Simulation summary

[DFT-r2SCAN] Sr3InAlSi2 in Imm2, #44, (010) facet, t_film = 7.2 Å: work function Φ = 3.29 eV
[DFT-r2SCAN] CrHfCN in P4/mmm, P substituting for C, 1 in 8 (remark: doubtful: it includes the strain energy of another functional's geometry): ΔE_sub = 1.48 eV